gaseous Ni(allyl)(hfac)⁻, anion of: (allyl)(hexafluoroacetylacetonato)nickel; ωB97M-V//ωB97X-D3(BJ); spin degeneracy of the electronic ground state: 2
gaseous Mo(HCOO)CpCl2; ωB97M-V//ωB97X-D3(BJ); ground-state spin degeneracy 2S+1: 3
gaseous Mo(SiH3O)2(acac)2, acac: acetylacetonate; ωB97M-V//ωB97X-D3(BJ); ground-state spin degeneracy 2S+1: 3
gaseous Ru(CH3CH(CH3)O)F4; ωB97M-V//ωB97X-D3(BJ); ground-state spin degeneracy 2S+1: 4